Computed values

* Ga3RuSc3Ge2 (space group P31m), titanium on the scandium site (Ti_Sc), 1 in 9: DFT (PBEsol) density of states within about 0.4 eV of the Fermi level 0.336 states/eV per atom
* RuNi5Co2Ge2Si6 (space group P1): DFT (r2SCAN) density of states within about 0.4 eV of the Fermi level 0.347 states/eV per atom, energy of mixing from CoNi3GeSi3 and CoRu3GeSi3 in the R3 structure -17.48 meV/atom